When AgPt4Sr2As3 (space group P-4m2, no. 115) is calculated with N12 (remark: doubtful), the N(E) within ~0.2 eV of EF is 0.481 states/eV per atom. We ran r²SCAN on Zn2Ir2NbTiMg2 (space group P-4m2, no. 115) and found that its V/N is 15.4 Å3/atom. In the lab, unstrained Pd2As (phase not stated) shows a band gap of 0 eV (a metal, no gap). When Pd2As (space group Cmc21) (-2.4% biaxial strain in the (001) plane) is calculated with AM05, the calculated energy gap is 0.00 eV. When Ta3Ba2O8 (space group C2/m, no. 12) is calculated with r²SCAN, the ΔEf is -2.93 eV per atom. We ran r²SCAN on lithium orthothiostannate (space group I-42m, no. 121) and found that its electron effective mass is 0.55 m₀. We ran SevenNet-0 (machine-learned potential) on Ru3Cd7 (space group Im-3m) and found that its bulk modulus K is 68 GPa. We ran r²SCAN on MgZrPdZn (space group F-43m) and found that its ΔEf is -0.52 eV per atom. When NbLa2KO6 (space group R3, no. 146) is calculated with HSE06, the absorption edge at α = 10 μm⁻¹ is 5.556 eV, the reflectance R at λ = 589 nm is 11.05 %, the optical constant n at 589 nm is 1.996, the k at 589 nm is 0.000, the optical constant n at 193 nm is 2.654 and the k at 193 nm is 0.958. When TiNb6Ga (space group Amm2) is calculated with MACE-MPA-0 (machine-learned potential), the V/N is 17.6 Å3/atom. When C3Si7 (space group Cm) is calculated with r²SCAN, the distance from carbon to the closest atom in its first coordination shell is 1.876 Å and the maximum first-shell C–neighbour separation r_max is 2.001 Å. When Pd6TaSb (space group P4/mmm, no. 123) is calculated with HSE12s, the bulk modulus K is 181 GPa. When In2Cu2NiPdZr2 (space group P-4m2, no. 115) is calculated with PET-OMat-S (machine-learned potential), the ΔEf is -0.41 eV per atom. When C3I3N3 (space group R-3c, no. 167) is calculated with r2SCAN50+SOC, the calculated energy gap is 6.03 eV. When Pd3Pt2CoMn2 (space group Amm2, no. 38) (pressure: 5 GPa) is calculated with GGA-PBEsol, the V/N is 13.5 Å3/atom. We ran HSE06 on infinite-layer NiLaO2 (pressure: 15 GPa) and found that its N(E) within ~0.2 eV of EF is 0.075 states/eV per atom, its spin polarization ratio near the Fermi energy is 74.99 % and its maximum site-projected spin moment is 0.981 μ_B. When ordered PbCdSe0.5Te0.75S0.75 (space group Pm, no. 6) is calculated with HSE06 (remark: doubtful: the cells may differ in a second way, such as a distortion that only some of them made, so their differences needn't come from the stated change), the calculated minimum vertical band gap is 1.306 eV. We ran MACE-MPA-0 (machine-learned potential) on InNbHfC (space group P-3m1, no. 164) and found that its ΔEf is -0.61 eV per atom. When CuSnSrSe3 (space group P2_1/m, no. 11) is calculated with LDA (remark: doubtful: the average over energy may be far from the value at the Fermi level itself, and can even change the other way), the N(E) within ~0.4 eV of EF is 0.457 states/eV per atom. When MoZrHfTe6 (space group P3m1, no. 156) is calculated with rev-vdW-DF2, the calculated energy gap is 0.00 eV. When CoPt7Ge4 (space group Pm) is calculated with r²SCAN, the N(E) within ~0.4 eV of EF is 0.350 states/eV per atom. We ran GGA-PBEsol on Nb2Mn4GeSi (space group P4/mmm) and found that its V/N is 12.7 Å3/atom. When Ge8SiC7 (space group P3m1, no. 156) ((0001) biaxial strain, ε = -0.8%) is calculated with GFN1-xTB (tight binding) (remark: doubtful: it relaxed to a cell whose proportions differ from the given one's by over 8%), the V/N is 14.1 Å3/atom. When CdCa2PSb (space group Cmc2_1, no. 36) (+1% strain applied along the [100] axis) is calculated with r²SCAN, the mh* (harmonic average over directions) is 0.538 m₀, the energy relative to the unstrained structure is 0.673 meV per atom and the stress along the uniaxial loading direction (positive for tension) is 0.846 GPa. We ran HSE06+D3(BJ) on ordered GaAsSe1.5Te1.5 (space group P2/m, no. 10) (lattice fixed to that of Ga2Sb2Se3Te3) and found that its N(E) within ~0.2 eV of EF is 0.242 states/eV per atom.